{"compound": "Rh thermal ALD process Rh(CH2CHCH2)(CO)2/O2/NH3 on Rh(111)", "system": "doses: 10 Pa for 2 s then 100 Pa for 10 s then 100 Pa for 10 s, with 5 s purges", "method": "a mean-field microkinetic model on rev-vdW-DF2 (worse than guessing on published processes)", "remark": "this model missed its lab check; depends on steps whose barriers are unknown; the model has no sink for the precursor's carbon, so any that stays limits growth; no growth of Rh, with solid C favoured; that may be false, as this functional puts deposition too far uphill", "net number of Rh atoms deposited per unit area per cycle at 100 °C [atoms/nm²]": 0.00}